{"compound": "Si–VO pair (threefold O site) in polar-phase HfO2 for Δμ(O) = −1.5 eV", "method": "HSE06", "relaxation energy of the first electron [eV]": 1.53, "optical depth of the first electron [eV]": 3.28, "correlation energy U [eV]": -0.603, "binding energy [eV]": 1.28}